Compound	Case	Functional	Remark	Core-level Pt 4f7/2 binding-energy shift (relative to Pt bonded to 8 C in gaseous Pt(MeCp)Me3, after adding the adsorbate-free surface's work function) [eV]	Initial-state part of the Pt 4f7/2 shift (relative to Pt bonded to 8 C in gaseous Pt(MeCp)Me3, after adding the adsorbate-free surface's work function) [eV]	Final-state (screening) part of the Pt 4f7/2 shift (relative to Pt bonded to 8 C in gaseous Pt(MeCp)Me3, after adding the adsorbate-free surface's work function) [eV]
pristine Ru(0001)	Pt atom (bonded to 4 C, and to 3 Ru of the surface) of intact adsorbed Pt(MeCp)Me3, coverage 0.99 per nm²	r2SCAN ΔSCF on r2SCAN+rVV10 geometries	not checked against measurements; partly dissociated, with a bond stretched by over 18%; at best metastable, as a reacted form is lower; less sure for a transition metal in a compound	-1.63	1.09	-2.72